Simulation summary

We ran LAK on r2SCAN geometries on an O atom (bonded to 3 In and 1 Ga; 2.60 Å from the defect) at an O vacancy holding one H (charge +1; as H on metal; the missing O was bonded to 2 In, 1 Ga and 1 Zn; nearest metals In at 2.1 Å, Zn at 2.2 Å, Ga at 2.2 Å, In at 2.8 Å and Ga at 3.3 Å) in melt-quenched amorphous InGaZnO₄ (quench rate 3 K/ps) (remark: such values missed their lab check; a learned potential made the glass; includes a lasting rearrangement of the glass; the sign means little, as η is near 1) and found that its ¹⁷O C_Q is 3.16 MHz.